First-principles data

With r²SCAN, we obtain for a Zn atom (bonded to 4 O; 2.35 Å from the defect) at interstitial H (charge -1; as a hydroxyl; nearest metals Zn at 2.2 Å, Zn at 2.4 Å, Zn at 2.5 Å, In at 2.7 Å and In at 2.7 Å) in amorphous In-Zn oxide (In:Zn = 1:2) (remark: not checked against measurements; a learned potential made the glass; metals trap two of the electrons, and in HSE06 such forms are almost never as stable as charge +1; includes a lasting rearrangement of the glass; without the cell's charged background, about 0.2 eV higher per unit of positive charge; with the core hole its sign may differ) an initial-state Zn 1s core-level binding energy shift relative to the Zn average in the defect-free film of -0.12 eV and an initial-state ΔBE(Zn 1s) vs. the same atom without the defect of 0.12 eV.
Calculations on an O atom (bonded to 2 In and 2 Zn; 3.68 Å from the defect) at an O vacancy holding one H (charge -1; as H on metal; the missing O was bonded to 2 In and 2 Zn; nearest metals Zn at 1.7 Å, In at 1.8 Å, Zn at 2.0 Å, In at 2.4 Å and In at 3.5 Å) in amorphous multicomponent oxide with In, Ga and Zn cations in a mole ratio of 2:1:3 with HSE06 on r²SCAN geometries (remark: such values missed their lab check; a learned potential made the glass; it may ionize in a larger cell; metals trap two of the electrons, and in HSE06 such forms are almost never as stable as charge +1) yield a ¹⁷O quadrupole coupling constant (C_Q) of -2.26 MHz.